First-principles data

r²SCAN+rVV10 run on silanol-terminated SiO2(101) in the α-cristobalite structure, αOH = 4.9 OH/nm² (single silanols only), reaction O-HfCl3* + H2O + H2O → O-HfCl2(OH)* + HCl + H2O (co-reactant's ligand exchange; following O-H* + HfCl4 → O-HfCl3* + HCl; the grafted Hf is bonded to one O and one OH of the surface), 1.63 nm² cell (remark: the saddle may be that of another motion) finished: Bader charge of the reacting Hf atom at the transition state = 2.62 e, Bader charge of the reacting Cl atom at the transition state = -0.68 e
r²SCAN+rVV10 run on chlorinated (-111) facet of m-HfO2 carrying 9.2 Cl per square nanometre, ligand transfer Cl* + HCOOH → HCOO* + HCl, which hands HCOO to a top Hf atom (originally bonded to 4 O and 3 Cl), 1.31 nm² cell (remark: includes the strain of a crowded layer) finished: Bader charge of the reacting Hf atom at the transition state = 2.68 e, Bader charge of the reacting Cl atom at the transition state = -0.68 e, Bader charge of the reacting H atom at the transition state = 0.58 e